Calculated properties

Task: estimate the rVV10 result for C4H9NO2Se (P-1, No. 2) (under 1.5 GPa) (remark: doubtful: the cell isn't fully relaxed).
Answer: V/N 8 Å3/atom